{"formula": "monoclinic HfO2", "case": "Al_Hf-Ba_Hf complex, charge -3, atom: Al with 5 O at 1.78 to 2.01 Å, part of the defect", "xc": "PBEsol ΔSCF on r²SCAN geometries", "remark": "such values missed their lab check, which had only other elements", "Al 2p core-level shift with respect to Al_Hf in the -1 charge state [eV]": -0.79}
{"formula": "Al2O3 layer on the (0001) surface of Al0.25Ga0.75N", "case": "Al atom (bonded to 4 O at 1.77 to 1.90 Å and 1 F at 1.96 Å; bonded to the added F; 1.8 Å into the amorphous Al2O3 from the interface at the Ga face (0001) of Al0.25Ga0.75N) at a Ga dangling bond (backed by three N) with added F (charge 0; 0.2 Å into the Al0.25Ga0.75N from the interface at the Ga face (0001) of Al0.25Ga0.75N) in a stack", "xc": "PBEsol ΔSCF on HSE06 geometries", "remark": "atoms' shifts narrowly missed their lab check; one small model of the interface; the glass has partly ordered; the frozen core made Al's shifts 12% off in test molecules", "Al 2p binding energy shift with respect to the same atom without the defect [eV]": 0.02, "initial-state component of the Al 2p CLS vs. the same atom in the defect-free cell [eV]": -0.02, "screening part of the defect-induced Al 2p core-level shift (same atom, with vs. without the defect) [eV]": 0.04}
{"formula": "a-Al2O3/a-InGaZnO4 stack", "case": "Al atom (bonded to 4 O at 1.68 to 1.87 Å; 3.0 Å from the defect's centre; 1.9 Å into the amorphous Al2O3 from the interface) at an O vacancy with added S (charge +6; 0.9 Å into the amorphous InGaZnO4 from the interface) in a stack", "xc": "HSE06 ΔSCF", "remark": "atoms' shifts narrowly missed their lab check; one small model of the interface; includes a wider rearrangement of the stack; an unsure alignment; atoms move off their sites; the frozen core made Al's shifts 12% off in test molecules", "Al 2p binding energy shift relative to the average inside the defect-free amorphous Al2O3 [eV]": 1.43}
{"formula": "a-Al2O3/a-In3GaZn2O8 stack", "case": "Al atom (bonded to 4 O at 1.74 to 1.80 Å; 4.0 Å from the defect's centre; 4.9 Å into the amorphous Al2O3 from the interface) at an O vacancy with added H (charge +3; 4.7 Å into the amorphous Al2O3 from the interface) in a stack", "xc": "r²SCAN ΔSCF on HSE06 geometries", "remark": "atoms' shifts narrowly missed their lab check; one small model of the interface; includes a wider rearrangement of the stack; atoms move off their sites; the passivant doesn't stay bonded at the defect; the frozen core made Al's shifts 12% off in test molecules", "Al 2p binding energy shift relative to the average inside the defect-free amorphous Al2O3 [eV]": 1.06}
{"formula": "Al2O3 layer on the (0001) surface of GaN", "case": "Al atom (bonded to 4 O at 1.75 to 1.89 Å; 2.4 Å from the defect's centre; 2.2 Å into the amorphous Al2O3 from the interface at the Ga face (0001) of GaN) at an O vacancy with added H (charge +1; 0.7 Å into the amorphous Al2O3 from the interface at the Ga face (0001) of GaN) in a stack", "xc": "r²SCAN ΔSCF on HSE06 geometries", "remark": "atoms' shifts narrowly missed their lab check; one small model of the interface; the glass has partly ordered; the frozen core made Al's shifts 12% off in test molecules", "Al 2p binding energy shift relative to the average inside the defect-free amorphous Al2O3 [eV]": 0.65}
{"formula": "w-AlN", "case": "Pd_Al center, charge -3, atom: Al with 4 N at 1.84 to 1.98 Å and 1 Pd at 2.58 Å, 2.6 Å from the defect", "xc": "PBEsol ΔSCF on r²SCAN geometries", "remark": "such values missed their lab check, which had only other elements", "Al 2p XPS chemical shift relative to the defect-free host [eV]": -1.60}
{"formula": "wurtzite GaN", "sg": "P63mc", "case": "Al on Ga's site next to interstitial Li, charge +1, atom: Al with 4 N at 1.89 to 1.92 Å, part of the defect", "xc": "PBEsol ΔSCF on r²SCAN geometries", "remark": "such values missed their lab check, which had only other elements", "Al 2p core-level shift with respect to Al_Ga in the 0 charge state [eV]": 0.43}